Computed values

According to HSE06 hybrid DFT, Ga7Sc23Pd2O48 [P1, No. 1] has an E_form of -3.1 eV atom⁻¹.